Task: estimate the HSE06 hybrid DFT result for V_O with added H near the a-Al<sub>2</sub>O<sub>3</sub>/a-InGa<sub>3</sub>Zn<sub>2</sub>O<sub>8</sub> interface (at a depth of 2.0 Å in amorphous Al<sub>2</sub>O<sub>3</sub> from interface 1) (remark: one site in one model; one charge is only metastable; the passivant doesn't stay bonded at the defect; includes a wider rearrangement of the stack; an unsure charge correction; this method missed its lab check).
Answer: transition level above valence band of amorphous InGa3Zn2O8 (+3/+1) 3.45 eV